First-principles data

Formula & Theory & Curie–Weiss temperature [K] \\
\hline
orthorhombic Ni$_3$(AsO$_4$)$_2$ & r2SCAN+U & -19 \\